First-principles data

formula & symmetry & case & theory & longest distance from Zn to its first shell of neighbours [Å] & mean transverse strain [%] \\
\hline
Zn6S5Te & Cm & +2% uniaxial strain along [100] & GGA-PBE & 2.622 & -0.553 \\